{"formula": "GaAl2N3", "sg": "P31m", "case": "neutral N vacancy (next to 4 Al), 36-atom cell", "xc": "r2SCAN+D4", "net spin moment of the cell [μB]": 1, "largest spin moment on one atom [μB]": 0.053}
{"formula": "monoclinic YAg₇Al₅", "sg": "#5", "case": "neutral antisite silver on the aluminum sublattice (site 1 of 3), 26-atom cell", "xc": "DFT (PBEsol)", "density of states within about 0.4 eV of the Fermi level [states/eV per atom]": 0.320}